First-principles data

Calculations on Co3Re4B4 in P4/mbm with GGA-PBE yield a net spin moment of 0.03 μB/atom.

With GGA-PBE, we obtain for SnTiPb2O6 in Pmm2 (uniaxial strain ∥ [100]: +1%) a unit-cell parameter a of 4.064 Å, a unit-cell parameter b of 7.985 Å, a unit-cell parameter c of 4.261 Å, a mass density of 8.131 g/cc, a mean nearest-neighbour distance of 2.063 Å and a minimum first-shell coordination distance d_min of Pb of 2.512 Å.

With r²SCAN+rVV10, we obtain for GaInSSe in R3m (uniaxial strain ∥ [11-20]: -3%) an orientationally averaged effective hole mass (harmonic average) of 0.346 m₀.

With MACE-MPA-0 (machine-learned potential), we obtain for ordered Ge0.75Si1.25C in Pm (remark: doubtful: it relaxed to a cell whose proportions differ from the given one's by over 8%) an incompressibility of 121 GPa.

Calculations on ordered TaSi0.5Ge0.5 in Immm with PET-OMAD-S (machine-learned potential) (remark: without LO-TO splitting) yield a highest Γ-point phonon frequency of 387 cm-1.

Calculations on a two-dimensional structure of Sb8Se6Te5S (both in-plane lattice constants changed by +2%) with LDA (remark: doubtful) yield a conduction band minimum below the vacuum level of 4.37 eV.

With HSE, we obtain for a sheet of Ga3SbTe6 a computed band gap of 0.63 eV.

With PW91, we obtain for L10 FeNi (Cmmm symmetry prior to relaxation) a computed band gap of 0.00 eV.

Calculations on Mg2CdPAs in P3m1 (-1.2% biaxial strain in the (0001) plane) with GGA-PBE yield a unit-cell parameter a of 4.195 Å, a unit-cell parameter c of 6.853 Å, a mass density of 4.245 g/cc, a mean nearest-neighbour distance of 2.665 Å, a minimum first-shell coordination distance d_min of Cd of 2.667 Å and a longest center-to-vertex distance in the Cd coordination polyhedron of 2.709 Å.

With GGA-PBE, we obtain for PbSi5C6 in P3m1 a mass density of 4.963 g/cc, a mean nearest-neighbour distance of 1.912 Å, a unit-cell parameter a of 3.196 Å, a unit-cell parameter c of 15.88 Å and a mean Pb-site bond distance (CN = 4) of 2.181 Å.

Calculations on Sr2ZrTiO6 in Fm-3m (-1% biaxial strain in the (111) plane) with GGA-PBEsol yield a V/N of 12.7 Å³ per atom.

Calculations on SrHf7 in Pmm2 (+2.25% biaxial strain in the (001) plane) with MS2 yield a mean density of states in a window of roughly ±0.2 eV centred on E_F of 0.853 states/eV per atom.

With GGA-PBE, we obtain for TiZr4HfN6 in Cm ((100) plane strained biaxially by -3.6%) a V/N of 11.2 Å³ per atom.

With GGA-PBEsol, we obtain for B2CS in R3m an orientationally averaged effective hole mass (harmonic average) of 0.408 m₀.

Calculations on ordered Zr0.5Ti0.5Se2 in P2/m ((100) plane strained biaxially by -1.5%) with r²SCAN+D3(BJ) yield a longest center-to-vertex distance in the Ti coordination polyhedron of 2.566 Å and an out-of-plane strain normal to (100) of 0.794 %.

Calculations on RuHfSr2O6 in I4/m ((100) plane strained biaxially by -2%) with GGA-PBEsol yield a net spin moment of 0.20 μB/atom.